DFT results

Within r²SCAN, Sn substituting for Au at the Σ7 (321)[-111] symmetric tilt grain boundary in fcc Au (one Sn atom per 0.32 nm² of boundary, pulled along its normal at 0 K with the lateral lattice held, 44-site bicrystal 5.1 Å across at its narrowest with boundaries 12 Å apart, strain counted from the clean bicrystal's length) is found to have a distance between the Au-Au neighbours that the load stretches most (at the highest stress) of 3.92 Å, a radius of the largest void, to the nearest nucleus (at the highest stress) of 2.5 Å and a largest lateral slip between neighbouring atoms (at the highest stress) of 0.6 Å.